DFT results

r2SCAN+rVV10 run on one niobium atom on free-standing monolayer 1H-MoS2 with one molybdenum vacancy, where it lands finished: Bader charge of Nb = 1.72 e, Hirshfeld moment of Nb = 0.13 μB, net spin moment = 1 μB, shortest Nb-S distance = 2.44 Å, shortest Nb-Mo distance = 3.19 Å